| Formula | Space group | Case | Method | Remark | Result | lab value |
|---|---|---|---|---|---|---|
| ilmenite-type ZnTiO3 | R-3 | (10-11) slab, 16.7 Å slab | rigid-ion Morse (force field) | - | surface energy 1.66 J/m² | - |
| Rh2Co | P-3m1 | (10-10) surface, 6.8 Å film | PET-OMat-S (machine-learned potential) | - | surface energy 2.29 J/m² | - |
| monoclinic Pt2Pd2Ni5 | C2/m | - | HSE06 | - | calculated band gap 0.00 eV | - |
| RbKMnF6 | F-43m | (110) surface, 11.8 Å film | PBEsol | - | ionization potential 7.03 eV | - |
| monoclinic K2PdZnCdCl8 | Cm | - | PBEsol | doubtful | mean electron mass 2.82 electron masses | - |
| tetragonal Co2ZrSi2 | I4/mmm | substitutional platinum on the cobalt site, 1 out of 10 | r2SCAN | - | substitution energy -0.38 eV | - |
| orthorhombic Nb2IrPdSi2 | Pmc2_1 | (010) slab, 14.6 Å slab | PBEsol | - | surface energy 2.96 J/m² | - |
| trigonal Hf3AlCN | P-3m1 | neutral hafnium monovacancy (next to 6 C), 48-atom simulation cell | BEEF-vdW | - | density of states within about 0.4 eV of the Fermi level 0.374 states/eV per atom | - |
| cubic VMnFeGa | F-43m | (110) slab, 8.0 Å slab | r2SCAN | doubtful | density of states within about 0.2 eV of the Fermi level 0.617 states/eV per atom; spin polarisation near the Fermi level -10.85 %; largest spin moment on one atom 3.951 μB | - |
| orthorhombic Nb5Ge | Cmmm | (010) slab, 20.3 Å slab | HSE06 | - | density of states within about 0.2 eV of the Fermi level 0.689 states/eV per atom | - |
| Hf3ZrN4O2 | Amm2 | - | MACE-MPA-0 (machine-learned potential) | - | shear modulus (Hill average) 34.64 GPa; Young's modulus (Hill average) 95.27 GPa; highest zone-centre vibration of the computed cell 706.8 cm⁻¹; energy of mixing from Zr2N2O and Hf2N2O in the I4/mmm structure -5.237 meV/atom; Poisson's ratio (Hill average) 0.375; longitudinal speed of sound in a polycrystal 5.083 km/s | - |
| Sc2S3 | C2/c | neutral Sc vacancy (site 1 of 2), 30-atom cell | HSE06 | - | calculated widest gap near the Fermi level 1.283 eV; calculated gap between filled and empty levels 0.129 eV; net spin moment of the cell 3 μB; largest spin moment on one atom 0.404 μB | undoped Sc2S3 (Fddd): band gap 2.8 eV |
| orthorhombic SrCaZnP2 | Cmc2_1 | (100) slab, 8.2 Å slab | PBEsol | - | surface energy 1.08 J/m² | - |
| trigonal KCdBiCl6 | P312 | (11-20) slab, 6.9 Å slab | r2SCAN | - | mean distance to the nearest neighbour 2.568 Å; distance between the film's outermost nuclei 6.015 Å; shortest distance between two atoms 2.381 Å | - |
| YCu2Si2 | I4/mmm | - | PET-OMAD-S (machine-learned potential) | - | energy of formation -0.66 eV per atom | - |
| orthorhombic V2Cr2GaSe8 | Imm2 | (110) slab, 15.1 Å slab | r2SCAN | - | net moment 0.69 μB per atom | - |